When V₃Sb₄ (C2/m) is calculated with r²SCAN+rVV10, the density ρ is 7.14 g cm⁻³, the crystal binding energy relative to isolated atoms is 3.83 eV per atom and the DOS(EF) is 0.275 per eV per atom.
When Mn₂Ti (Fd-3m) (spin-paired calculation) is calculated with r²SCAN, the density ρ is 7.05 g cm⁻³, the crystal binding energy relative to isolated atoms is 3.67 eV per atom and the DOS(EF) is 1.672 per eV per atom.
When GaSiO₂ (P-6m2) is calculated with r²SCAN, the density ρ is 2.95 g cm⁻³, the energy above the lowest-energy combination of other phases is 160 meV/atom, the crystal binding energy relative to isolated atoms is 5.40 eV per atom and the DOS(EF) is 0.14 per eV per atom.
When Na2PdTe2 (Cmc21) is calculated with r²SCAN+rVV10, the density ρ is 5.04 g cm⁻³ and the crystal binding energy relative to isolated atoms is 3.13 eV per atom.
We ran r²SCAN on Ta7B2 (Pmmn) and found that its density ρ is 15.79 g cm⁻³, its energy above the lowest-energy combination of other phases is 21 meV/atom, its crystal binding energy relative to isolated atoms is 7.96 eV per atom and its DOS(EF) is 0.71 per eV per atom.
When Rh₃B₇O₁₃Br (F-43c) is calculated with r²SCAN, the density ρ is 5.02 g cm⁻³, the energy above the lowest-energy combination of other phases is 58 meV/atom and the crystal binding energy relative to isolated atoms is 6.08 eV per atom.
We ran r²SCAN on norbergite-type Al₃BO₆ and found that its density ρ is 3.77 g cm⁻³, its energy above the lowest-energy combination of other phases is 15 meV/atom and its crystal binding energy relative to isolated atoms is 6.53 eV per atom.
When BiInHfSe (C2/c) is calculated with r²SCAN+rVV10, the density ρ is 9.46 g cm⁻³, the energy above the lowest-energy combination of other phases is 46 meV/atom, the crystal binding energy relative to isolated atoms is 4.31 eV per atom and the DOS(EF) is 0.17 per eV per atom.
When BiWNb₆ (I4/mmm) is calculated with r²SCAN, the density ρ is 10.75 g cm⁻³, the energy above the lowest-energy combination of other phases is 112 meV/atom, the crystal binding energy relative to isolated atoms is 6.03 eV per atom and the DOS(EF) is 0.60 per eV per atom.
We ran r²SCAN on RuNb3O10 (I4/mmm) and found that its density ρ is 4.64 g cm⁻³, its energy above the lowest-energy combination of other phases is 55 meV/atom and its crystal binding energy relative to isolated atoms is 6.23 eV per atom.
When HfCuAg2 (P4/nmm) is calculated with r²SCAN, the density ρ is 11.18 g cm⁻³, the energy above the lowest-energy combination of other phases is 36 meV/atom, the crystal binding energy relative to isolated atoms is 4.06 eV per atom and the DOS(EF) is 0.30 per eV per atom.
When TiMo4S8 (F-43m) is calculated with r²SCAN, the density ρ is 4.80 g cm⁻³, the energy above the lowest-energy combination of other phases is 55 meV/atom and the crystal binding energy relative to isolated atoms is 4.91 eV per atom.
When MoAlB (Cmcm) is measured, the density is 6.373 g/cm³. We ran r²SCAN on MoAlB MAB phase (Cmcm) and found that its density ρ is 6.41 g cm⁻³, its energy above the lowest-energy combination of other phases is -44 meV/atom, its crystal binding energy relative to isolated atoms is 5.62 eV per atom and its DOS(EF) is 0.22 per eV per atom.
When SiAs₂Se₅ (P-1) is calculated with r²SCAN, the density ρ is 4.08 g cm⁻³, the energy above the lowest-energy combination of other phases is 9 meV/atom and the crystal binding energy relative to isolated atoms is 3.16 eV per atom.
We ran r²SCAN on BeCo₂Ti (P4/mmm) and found that its density ρ is 6.61 g cm⁻³, its energy above the lowest-energy combination of other phases is 42 meV/atom, its crystal binding energy relative to isolated atoms is 4.79 eV per atom and its DOS(EF) is 0.22 per eV per atom.
We ran r²SCAN on PtSr₃C₂ (R-3m) and found that its density ρ is 6.20 g cm⁻³ and its crystal binding energy relative to isolated atoms is 4.27 eV per atom.
When AuCdS₂ (P-1) is calculated with r²SCAN, the density ρ is 6.99 g cm⁻³, the energy above the lowest-energy combination of other phases is 96 meV/atom and the crystal binding energy relative to isolated atoms is 2.97 eV per atom.
We ran r²SCAN+rVV10 on In₂GeTe₄ (P1) and found that its density ρ is 5.79 g cm⁻³, its energy above the lowest-energy combination of other phases is 27 meV/atom and its crystal binding energy relative to isolated atoms is 3.07 eV per atom.
We ran r²SCAN on IrFeV₂ (P-4m2) and found that its density ρ is 10.99 g cm⁻³, its energy above the lowest-energy combination of other phases is 48 meV/atom, its crystal binding energy relative to isolated atoms is 5.67 eV per atom and its DOS(EF) is 0.53 per eV per atom.
We ran r²SCAN+rVV10 on TiMnTe₂ (R-3m) and found that its density ρ is 6.12 g cm⁻³, its energy above the lowest-energy combination of other phases is 130 meV/atom and its crystal binding energy relative to isolated atoms is 3.92 eV per atom.
When ordered MgTe₀.₈S₀.₂ (I-4) is calculated with r²SCAN+rVV10, the density ρ is 3.58 g cm⁻³, the energy above the lowest-energy combination of other phases is 28 meV/atom and the crystal binding energy relative to isolated atoms is 3.34 eV per atom.
When AlMnMo₂Ge₅ (C2) is calculated with PBEsol, the density ρ is 8.25 g cm⁻³, the energy above the lowest-energy combination of other phases is 61 meV/atom and the DOS(EF) is 0.07 per eV per atom.
When Sr4FeCuZn2Ge4 (P3m1) is calculated with r²SCAN, the density ρ is 5.09 g cm⁻³, the energy above the lowest-energy combination of other phases is 61 meV/atom, the crystal binding energy relative to isolated atoms is 3.34 eV per atom and the DOS(EF) is 0.17 per eV per atom.
When Co₃ScB₂ (P6/mmm) is calculated with r²SCAN, the density ρ is 6.67 g cm⁻³, the energy above the lowest-energy combination of other phases is 7 meV/atom, the crystal binding energy relative to isolated atoms is 5.56 eV per atom and the DOS(EF) is 0.33 per eV per atom.